DFT results

Crystal & Space group & Functional & Heat of formation [eV/atom] \\
\hline
AsFeSe₂Ti & #194 & r2SCAN+rVV10 & -0.5 \\
Fe₃MoO₆ & #33 & r2SCAN+U & -1.7 \\